1. (101) surface of α-cristobalite SiO2 with 4.9 Q³ silanols/nm², band of the bend of OH bonded to Si (mixed with the Si-O stretch of OH bonded to Si; motion of the slab's own bonds; 5 modes per cell) at the reacting site after the step Hf-O-H* + ZrCl4 → Hf-O-ZrCl3* + HCl (earlier: HfCl4 binds at O-H and loses Cl as HCl, then H2O replaces the grafted group's Cl with OH, releasing HCl (three times)), A_cell = 1.6 nm²: r²SCAN+rVV10 (remark: the product may have lower forms) participation of the named motion in the band 53 %